LDA gives Mn6AlGa (space group P4/mmm) (remark: doubtful: it includes the strain energy of another functional's geometry) an energy of mixing from Mn3Ga and Mn3Al in the Pm-3m structure of -46.84 meV/atom.